compound	symmetry	case	functional	remark	result
the gas-phase dissociation MgF(NH2)⁻ → MgF⁻ + NH2	-	-	ωB97M-V//ωB97X-D3(BJ)	not checked against measurements	E_diss at 0 K 2.48 eV
reaction Ti(CH3)2Cp2* + H* → Ti(CH3)2(Cp)* + CpH* on Si-terminated C54-TiSi2(111)	-	-	harmonic transition-state theory on RPBE//rev-vdW-DF2	only an estimate, as no saddle converged	log10 of the forward rate constant in s⁻¹ at 200 °C, per site at unit coverages -8.7; log10 of the forward rate constant in s⁻¹ at 300 °C, per site at unit coverages -4.8; log10 of the forward rate constant in s⁻¹ at 400 °C, per site at unit coverages -2.0; log10(k_rev/s⁻¹) at 300 °C, per site at unit coverages 0.6
CH₃CHCH* → CH₃CCH* + H* on the Si-terminated TaSi₂(10-12) surface	-	-	harmonic transition-state theory on r2SCAN+rVV10//rev-vdW-DF2	the same calculation in rev-vdW-DF2 missed its lab check on barriers	log10 k_fwd (s⁻¹) at 200 °C 5.8; log10 k_fwd (s⁻¹) at 300 °C 6.9; log10 k_fwd (s⁻¹) at 400 °C 7.7; log10(k_rev/s⁻¹) at 300 °C, per site at unit coverages 5.4
BiO₄Re	Cmcm	r2SCAN structure, axes a < c < b	r2SCAN + SOC + Boltzmann transport with a constant relaxation time	the same calculation in r2SCAN missed its lab check on Hall coefficients for a constant mean free path; the mean Hall coefficient's sign depends on the scattering that is assumed; so anisotropic that a polycrystal's value can lie far from the mean; numerically unsure, as it hardly conducts in one direction	ordinary RH (B ∥ a, B → 0, 295 K) 6.23 ×10⁻¹⁰ m³/C; low-field ordinary Hall constant at 295 K for a field applied along the b direction (positive if hole-like) 0.227 ×10⁻¹⁰ m³/C; normal Hall coefficient at 295 K in a weak magnetic field parallel to c (negative for n-type conduction) -2.34 ×10⁻¹⁰ m³/C; directionally averaged low-field Hall coefficient R0 at T = 295 K 1.37 ×10⁻¹⁰ m³/C